- RbLi2InBr4Cl2 in P-1: LDA (remark: doubtful: it includes the strain energy of another functional's geometry) energy relative to the composition-weighted average of RbLi2InCl6 and RbLi2InBr6 in their R-3 forms -0.344 meV/atom